First-principles data

Compound, Symmetry, System, Theory, Remark, Result
triclinic Be13AsTe12, P1, near configuration, LDA, doubtful: it includes the strain energy of another functional's geometry, E_int of the pair (< 0 for attraction) 0.024 eV
tetragonal Mn2Co, I41/amd, "(001) facet, 5.2-Å-thick slab", HISS, not the ground state, electronic DOS in a window of about ±0.2 eV centered on the Fermi energy 0.234 states/eV per atom; near-E_F spin polarization 25.05 %; maximum local spin moment 4.022 Bohr magnetons
monoclinic Cu2I4BrCl, Pm, -, r2SCAN, -, crystallographic density D_x 4.911 g cm⁻³; mean nearest-neighbor separation 2.468 Å; unit cell dimension a 4.073 Å; lattice constant b 12.14 Å; lattice parameter c 5.265 Å; angle between the a and c axes of the conventional cell 103.0 degrees
tetragonal Mg2CdZnSe4, I-42m, "(100) facet, 5.9-Å-thick slab", r2SCAN, -, ionization potential 6.2 eV
orthorhombic CoNi3Al3, Imm2, "(100) facet, 4.0-Å-thick slab", r2SCAN, -, mean nearest-neighbor separation 2.402 Å; height difference between the highest and lowest nuclei in the film 2.853 Å; minimum distance between any two atoms 2.155 Å
orthorhombic CuSn4, Ccce, -, BEEF-vdW, doubtful: it includes the strain energy of another functional's geometry, E_f 0.1 eV/atom
Sb2S2Te, R-3m, "sheet, 3 layers", HSE06+D3, -, mean nearest-neighbor separation 2.755 Å; thickness d from the bottommost to the topmost atom 26.45 Å; mean interlayer d-spacing 9.791 Å
monoclinic Cu5Se2O, P21/m, "I_Se, 1/8 substitution", SG4, doubtful: it includes the strain energy of another functional's geometry, substitution energy 0.4 eV
BiAsSe2Te, C2/m, -, rev-vdW-DF2, -, cell volume per atom 27 Å³ per atom
HfSn4SSe9, -, "Al_Sn (site 2 of 4) in a sheet, 25% Al doping", LDA, -, work function Φ 6.3 eV
Mo2S2SeTe, -, "As_S (site 2 of 2) in a sheet, 8.33% As doping", HSE06, -, calculated maximum bandgap in the neighbourhood of the Fermi energy 1.606 eV; calculated E_gap (HOMO-LUMO) 0.000 eV
Bi2Al4O9, Pbam, -, r2SCAN+D3(BJ), -, calculated maximum bandgap in the neighbourhood of the Fermi energy 3.274 eV; calculated E_gap (HOMO-LUMO) 3.274 eV
tetragonal SrHfIr2Al, I-4m2, "Ta_Hf, 1/5 substitution", MS1, doubtful: it includes the strain energy of another functional's geometry, substitution energy 0.7 eV
In3NP2, Imm2, "Si substituting for P, 1 in 10", r2SCAN, -, unit cell dimension a 3.899 Å; lattice constant b 12.00 Å; lattice parameter c 5.640 Å; mean dopant-site bond length (CN = 4) 2.555 Å; relative change in mean atomic volume 0.442 %
orthorhombic TiNbNi, Ima2, "(010) facet, 12.1-Å-thick slab", optB86b-vdW, -, electronic DOS in a window of about ±0.2 eV centered on the Fermi energy 1.192 states/eV per atom
rhombohedral HfPd4Al3, R-3m, "(11-20) facet, 11.0-Å-thick slab", vdW-DF2, -, electronic DOS in a window of about ±0.2 eV centered on the Fermi energy 0.486 states/eV per atom
trigonal Mg3NiIn3Ge2, P31m, "neutral V_In, 27 atoms/cell", r2SCAN+rVV10, -, electronic DOS in a window of about ±0.4 eV centered on the Fermi energy 0.318 states/eV per atom
orthorhombic LaIrIn2, Cmcm, "(010) facet, 15.3-Å-thick slab", r2SCAN+SOC, -, E_surf 0.9 J/m²
hexagonal Ba4SrIn6, P-6m2, "neutral V_In (5-fold site), relative to the pure elements, supercell of 33 atoms", rMS-RPBEl, doubtful: it includes the strain energy of another functional's geometry, E_f 1.0 eV
hexagonal CeBr3, P63/m, -, MACE-MPA-0 (machine-learned potential), -, cell volume per atom 32 Å³ per atom
tetragonal IrPt2Al3, I4/mmm, "neutral Ir_Pt (next to 8 Al and 4 Ir), relative to the pure elements, supercell of 24 atoms", PET-OMat-S (machine-learned potential), -, E_f 0.1 eV
orthorhombic ordered PbS0.25Se0.75, Imm2, "Sb_Pb (site 2 of 3), 1/16 substitution", TM, -, calculated E_gap (HOMO-LUMO) 0.000 eV
stannite Cu2CdSnSe4, -, "Ru_Sn, 1/4 substitution", r2SCAN, -, total spin moment m_s of the cell 0.001 Bohr magnetons; maximum local spin moment 0.000 Bohr magnetons
InAlP2, Pm, "Mg substituting for In (site 3 of 3), 1 in 6", MACE-MPA-0 (machine-learned potential), -, substitution energy -0.6 eV
rhombohedral Na2YInI6, R3, "Hg_Na (site 2 of 2), 1/6 substitution", r2SCAN+rVV10, -, total spin moment m_s of the cell 1 Bohr magnetons; maximum local spin moment 0.414 Bohr magnetons
rhombohedral InGa3PAs3, R3m, "neutral P_Ga (site 2 of 3), 32 atoms/cell", HSE06, -, calculated E_gap (HOMO-LUMO) 0.000 eV
ThSi2-type YSi2, I41/amd, "Rh substituting for Si, 1 in 20", r2SCAN, -, unit cell dimension a 4.070 Å; lattice parameter c 13.87 Å; mean dopant-site bond length (CN = 3) 2.263 Å; relative change in mean atomic volume -0.024 %
triclinic ordered Ga0.125Al0.875Sb, P1, "neutral V_Al (site 2 of 7), 48 atoms/cell", TASK, -, calculated maximum bandgap in the neighbourhood of the Fermi energy 1.556 eV; calculated E_gap (HOMO-LUMO) 0.000 eV
hexagonal Sc3ZnAl3Ge2, P-62m, "(10-10) facet, 5.9-Å-thick slab", LDA, -, electronic DOS in a window of about ±0.2 eV centered on the Fermi energy 0.404 states/eV per atom
hexagonal InBi, P-6m2, -, MACE-MPA-0 (machine-learned potential), -, E_f 0.1 eV/atom
orthorhombic RuAgO3, Pmmm, "neutral V_O (2-fold site), 30 atoms/cell", r2SCAN, -, mean outward relaxation of the nearest neighbours around the defect 0.113 Å; maximum host-atom displacement 0.113 Å
triclinic FeRh2Se4, P-1, -, MS-PBEl, -, electronic DOS in a window of about ±0.4 eV centered on the Fermi energy 0.384 states/eV per atom; maximum local spin moment 1.514 Bohr magnetons